r2SCAN molecular dynamics gives the recoil ejection of N from the surface of adsorbate-free AlN(10-10) (kick 25° from the outward normal at a random open azimuth to the N atom, which has 3 N-Al bonds to the surface and is outermost, 0.93 nm² cell at 0 K, one trajectory after a recoil of 10.47 eV) a force on N at 5.4 fs (positive back toward the surface) of 4.55 eV/Å, a force on N at 10.84 fs (positive back toward the surface) of 5.89 eV/Å, a force on N at 18.17 fs (positive back toward the surface) of 1.84 eV/Å, a force on N at 27.54 fs (positive back toward the surface) of 1.40 eV/Å, a force on N at 38.91 fs (positive back toward the surface) of 0.74 eV/Å and a force on N at 54.6 fs (positive back toward the surface) of 0.31 eV/Å.